Computed values

## AuInO4Zn2 (10-14) surface [R-3m]
r2SCAN results
E_surf: 1.01 J/m²

## CrLi12O24Si4Zn7 (100) surface [Pm], treated as non-magnetic
r2SCAN results
E_surf: 0.55 J/m²

## Ti2MnC2H (111) surface [P4/nmm]
r2SCAN results
E_surf: 1.61 J/m²

## NaSb (101) surface [P21/c]
r2SCAN+rVV10 results
E_surf: 0.32 J/m²

## Nb4Te8Ti (10-10) surface [P63/mmc]
r2SCAN results
E_surf: 0.46 J/m²

## alpha-TeO2 [P41212], (201) surface
r2SCAN results
E_surf: 0.47 J/m²

## NaSbF6 (sodium antimony hexafluoride) [Ia-3], (211) surface plane
r2SCAN results
E_surf: 0.20 J/m²

## GeK10MgS20Sc8 (10-1) surface [P2]
r2SCAN results
E_surf: 0.35 J/m²